Calculated properties

amorphous InGaZnO4 (a-InGaZnO4), O atom (bonded to 2 In, 1 Ga and 1 Zn; 3.46 Å from the defect) at interstitial H (charge +1; as a hydroxyl; nearest metals Ga at 2.5 Å, Zn at 2.6 Å, Zn at 2.7 Å, In at 2.7 Å and Zn at 3.1 Å) by r2SCAN (remark: such values missed their lab check; a learned potential made the glass) -> ¹⁷O NMR quadrupolar coupling parameter C_Q 3.72 MHz, quadrupole asymmetry parameter η 0.56